DFT results

## Ba<sub>4</sub>Mg<sub>2</sub>Fe<sub>2</sub>O<sub>11</sub> (Amm2)
r²SCAN results
theoretical band gap: 0.34 eV

## ZrTa<sub>2</sub>B<sub>2</sub>C (Cmmm)
r²SCAN results
total magnetic moment per atom: 0.00 μB/atom

## NiTiCl<sub>6</sub> (R-3)
r²SCAN+U results
elastic shear modulus: 28 GPa
Young's modulus E: 66.4 GPa

## Sc<sub>4</sub>Zr<sub>4</sub>Si<sub>7</sub> (Amm2)
a learned potential, which relaxed it where DFT didn't results
equilibrium volume predicted by a machine-learned interatomic potential: 18.45 Å^3/atom
MLFF formation energy at the MLFF-optimized geometry: -0.746 eV atom⁻¹
ML-predicted energy above hull at the ML-relaxed geometry: 140 meV/atom